Simulation summary

1. Pr(HSeO3)(SeO3) in No. 29: r2SCAN+rVV10 shifted to the HSE06 gap (remark: 4f levels left out) photon energy hν at the 1 per micron onset of direct absorption 5.42 eV, computed absorption onset energy minus bandgap 0.25 eV, photon energy hν at the 10 per micron onset of direct absorption 5.82 eV, α_dir(589 nm) 0.00 per μm, ideal solar cell efficiency η (thickness L = 0.5 μm, direct absorption) 0.0 %
2. intermetallic Ru2AlSn in No. 225, 119Sn nuclear gamma resonance (NGR) spectrum: DFT-r2SCAN tin isomer shift referenced to SnO2 or CaSnO3 1.07 mm/s, electric quadrupole splitting at the tin nucleus 0.00 mm/s
3. SrFe3(CO3)4 in R3: r2SCAN+U max. atomic-sphere spin moment m_s 3.46 μB
4. AuTeBr8 in No. 2: r2SCAN+rVV10 first-neighbor distance r(Br–Br) 2.35 angstrom, shortest Au–Br bond length 2.43 angstrom, shortest Te–Br bond length 2.51 angstrom
5. indium telluride (In3Te) in No. 123: r2SCAN+rVV10 mean Bader basin volume V_Bader of In 26.0 Å3, mean Bader basin volume V_Bader of Te 33.8 Å3
6. lithium lead magnesium oxide (Li2PbMg3O6) in No. 12: DFT-r2SCAN effective mass of electrons 0.43 m₀
7. Ca3LaB24 in Cmmm: DFT-r2SCAN Ca 3d PDOS at E_F (states/eV/Ca atom) 0.11, La 5d PDOS at E_F (states/eV/La atom) 0.29, La 4f PDOS at E_F (states/eV/La atom) 0.064, B 2p PDOS at E_F (states/eV/B atom) 0.032
8. sodium mercury fluoride (Na2HgF4) in No. 141: DFT-r2SCAN hole effective mass m_h* in the (001) plane 1.6 m₀
9. mercury gold chloride (HgAu2Cl8) in No. 15: r2SCAN+rVV10 E_above_hull 0.0 meV atom⁻¹, cohesive energy 2.29 eV atom⁻¹, theoretical density 5.02 g/cc, DFT+SOC formation energy -0.582 eV atom⁻¹
10. strontium palladium silicide (Sr2Pd5Si4) in No. 64: DFT-r2SCAN Sr 4d PDOS at E_F (states/eV/Sr atom) 0.40, Pd 4d PDOS at E_F (states/eV/Pd atom) 0.22, Si 3p PDOS at E_F (states/eV/Si atom) 0.37
11. intermetallic Au4In2Sn in No. 166: DFT-r2SCAN density of states at the Fermi level with spin-orbit coupling 0.31 per eV per atom
12. C8H8BrNO4S in No. 2: r2SCAN+rVV10 shortest C–Br bond length 1.90 angstrom